Computed values

Calculations on N substituting for O (next to 1 Ge) in Hf2GeSiO8 in I-4 (6.25% N) with DFT-PBEsol yield a net spin moment of the cell of 1 μB and a largest spin moment on one atom of 0.737 μB.
With RPBE, we obtain for a substitutional tellurium impurity at the iodine site in cubic Rb₃CsCl₃I in Pm3̄m, no. 221 (1-in-4 replacement) a net spin moment of the cell of 1 μB and a largest spin moment on one atom of 0.802 μB.
With AM05, we obtain for a neutral Hf vacancy in HfO2 in Pca21 (24-atom cell) (remark: doubtful: the moment doesn't fit the electron count, so bands are partly filled on this k-mesh) a net spin moment of the cell of 1.056 μB and a largest spin moment on one atom of 0.535 μB.
Calculations on a neutral N interstitial in wurtzite GaN in P63mc (36-atom cell) with DFT (LDA) yield a net spin moment of the cell of 1 μB and a largest spin moment on one atom of 0.418 μB.
With WC, we obtain for a neutral vacant silicon site in rhombohedral Ge₃Si₃N₈ in R3, no. 146 (28-atom host supercell) a net spin moment of the cell of 4 μB and a largest spin moment on one atom of 0.702 μB.
Calculations on a substitutional gold impurity at the nickel site in gaspéite (NiCO₃) (1-in-8 replacement) with PW91 yield a net spin moment of the cell of 1 μB and a largest spin moment on one atom of 1.542 μB.
Calculations on Se substituting for Cl in CdCl2-type NiCl2 in R-3m (under -2% of biaxial strain in the (0001) plane, 4.17% Se) with optB88-vdW yield a net spin moment of the cell of 23 μB and a largest spin moment on one atom of 1.425 μB.
With DFT (LDA), we obtain for a substitutional sulfur impurity at the bromine site (1-fold site) in monoclinic TiBr₄ in C2/c, no. 15 (6.25% S doping) a net spin moment of the cell of 0.999 μB and a largest spin moment on one atom of 0.296 μB.
With rev-vdW-DF2, we obtain for a substitutional cadmium impurity at the manganese site in monoclinic MnPS₃ in C2/m, no. 12 (1-in-6 replacement) a net spin moment of the cell of 5 μB and a largest spin moment on one atom of 4.181 μB.
Calculations on a substitutional vanadium impurity at the silicon site in willemite-II Si₃N₄ in I4̄3d, no. 220 (1-in-12 replacement) with SCAN yield a net spin moment of the cell of 1 μB and a largest spin moment on one atom of 0.990 μB.
Calculations on N substituting for O in a sheet of Tl2O (6.25% N) with DFT-PBEsol yield a net spin moment of the cell of 1 μB and a largest spin moment on one atom of 0.527 μB.
With DFT (r2SCAN), we obtain for a substitutional copper impurity at the cadmium site in trigonal CdMgS₂ in P3m1, no. 156 (1-in-9 replacement) a net spin moment of the cell of 1 μB and a largest spin moment on one atom of 0.417 μB.
Calculations on a neutral molybdenum antisite on the selenium site in a sheet of MoSe₂ (supercell of 36 atoms at an in-plane biaxial strain of -1%) with DFT-PBEsol yield a net spin moment of the cell of 2 μB and a largest spin moment on one atom of 1.618 μB.
Calculations on a substitutional tin impurity at the gallium site (site 3 of 3) in trigonal InGa₃Se₄ in P3m1, no. 156 (16.7% Sn doping) with B3LYP (remark: doubtful) yield a net spin moment of the cell of 0.500 μB and a largest spin moment on one atom of 0.096 μB.
With DFT-PBE, we obtain for P substituting for S (next to 3 Cd and 1 Mn) in Cd2MnS3 in P3m1 (1 in 12) (remark: not the ground state) a net spin moment of the cell of 19 μB and a largest spin moment on one atom of 4.070 μB.
With AM05, we obtain for a substitutional nitrogen impurity at the sulfur site in orthorhombic LaSO in Cmce, no. 64 (8.33% N doping) (remark: doubtful) a net spin moment of the cell of 1 μB.